First-principles data

At the r²SCAN level, the calcium rhodium antimonide CaRh<sub>2</sub>Sb<sub>2</sub> (C2/m, monoclinic) shows a PDOS(E<sub>F</sub>) of calcium 3d orbitals per eV per atom of Ca of 0.18, a PDOS(E<sub>F</sub>) of rhodium 4d orbitals per eV per atom of Rh of 0.37, a PDOS(E<sub>F</sub>) of antimony 5s orbitals per eV per atom of Sb of 0.038 and a PDOS(E<sub>F</sub>) of antimony 5p orbitals per eV per atom of Sb of 0.26.